At the r2SCAN level, beta-LiAl (space group Fd-3m) shows a total EPC strength λ of 0.222 and a 300 K electron mean free path of 15.59 nm.